DFT results

Crystal, Symmetry, Theory, Remark, Result
trigonal Ca2SnS3, P-3m1, MS1, -, mh* (harmonic average over directions) 0.510 mₑ
rhombohedral SrLa2PbO6, R-3, PBEsol, -, mh* (harmonic average over directions) 1.138 mₑ; shear modulus (VRH average) 41.99 GPa; isotropic Young's modulus in the Voigt–Reuss–Hill (VRH) scheme 107.7 GPa; C11 182.9 GPa; C12 83.99 GPa
monoclinic NaAg3Br3I, Cm, r2SCAN, -, "mh* (harmonic average over directions) 0.833 mₑ; highest Gamma-point phonon wavenumber of the calculated cell 178.4 cm^-1; energy of mixing ΔE_mix (reference states: Ag4Br3I and Na4Br3I, both in space group I-42m) -0.133 meV per atom"
rhombohedral LaAlIn2O6, R-3, AM05, doubtful, mh* (harmonic average over directions) 1.944 mₑ
trigonal SrCrF6, P312, rSCAN, -, mh* (harmonic average over directions) 6.410 mₑ; maximum atom-resolved spin moment 1.922 μB
triclinic Ag2CdGeSe2S2, P1, HLE17, doubtful, mh* (harmonic average over directions) 0.579 mₑ
tetragonal Ga4NAs2Sb, I-42m, r2SCAN, -, mh* (harmonic average over directions) 0.152 mₑ
trigonal MgGeSnS3, P3m1, GLLB-SC, -, mh* (harmonic average over directions) 0.264 mₑ
monoclinic MgHfSiO5, Cc, r2SCAN+D3(BJ), doubtful, mh* (harmonic average over directions) 4.102 mₑ
monoclinic ScInAl2N4, P2/m, OFR2, doubtful, mh* (harmonic average over directions) 0.567 mₑ
trigonal SrZn2P2, P-3m1, r2SCAN, -, mh* (harmonic average over directions) 0.239 mₑ
rhombohedral LiCNS, R3m, r2SCAN, -, mh* (harmonic average over directions) 1.399 mₑ
monoclinic ScVO4, P2/c, TASK, -, mh* (harmonic average over directions) 1.494 mₑ
monoclinic BaSrSn2Te4, P2/m, OFR2, -, mh* (harmonic average over directions) 0.307 mₑ
tetragonal ZnAl2HfN4, I-42m, vdW-DF2, doubtful, mh* (harmonic average over directions) 2.198 mₑ
orthorhombic Cd2Zn2S3Se, Amm2, PBEsol, -, mh* (harmonic average over directions) 0.287 mₑ; shear modulus (VRH average) 23.29 GPa; isotropic Young's modulus in the Voigt–Reuss–Hill (VRH) scheme 62.53 GPa; Poisson's ratio (Hill) 0.342; polycrystalline P-wave velocity 4.464 km/s
La2WN4, Fddd, PBEsol, -, mh* (harmonic average over directions) 1.284 mₑ; shear modulus (VRH average) 35.93 GPa; isotropic Young's modulus in the Voigt–Reuss–Hill (VRH) scheme 98.09 GPa; Poisson's ratio (Hill) 0.365; polycrystalline P-wave velocity 4.784 km/s
triclinic CaMg3Bi2N6, P1, optB86b-vdW, doubtful, mh* (harmonic average over directions) 2.725 mₑ
tetragonal CsLiZnO2, I-4m2, PBEsol, doubtful, mh* (harmonic average over directions) 2.053 mₑ
monoclinic Ba6S5Te, C2/m, PBEsol, -, mh* (harmonic average over directions) 0.558 mₑ; shear modulus (VRH average) 23.95 GPa; isotropic Young's modulus in the Voigt–Reuss–Hill (VRH) scheme 60.57 GPa; Poisson's ratio (Hill) 0.264; polycrystalline P-wave velocity 4.025 km/s
rhombohedral Co3IrSb4TeSe3, R3, optB88-vdW+U, -, mh* (harmonic average over directions) 0.284 mₑ
monoclinic NaAgO2, C2/c, AM05, -, mh* (harmonic average over directions) 2.523 mₑ
monoclinic In2SSe2, Cm, r2SCAN, -, mh* (harmonic average over directions) 0.993 mₑ
rhombohedral Rb4SeTe, R-3m, HSE06, doubtful, mh* (harmonic average over directions) 2.551 mₑ